First-principles data

Pb3Si7 in #119
functional: PET-OMat-S (machine-learned potential)
heat of formation: 0.18 eV per atom

IrAg3N in #221
functional: SevenNet-0 (machine-learned potential)
lowest zone-centre optic mode frequency (negative when imaginary): 50.38 1/cm

Cs3NbAl2Ge3 in #189
functional: PET-OMat-S (machine-learned potential)
shear modulus (VRH average): 13.88 GPa
aggregate Young's modulus Y (VRH): 35.49 GPa
c11: 66.70 GPa
c12: 35.52 GPa
c13: 5.19 GPa
c33: 37.33 GPa

Ta2TiVC4 in #12
functional: optB86b-vdW
density of states N(E) averaged over approximately EF ± 0.2 eV: 0.418 states/eV per atom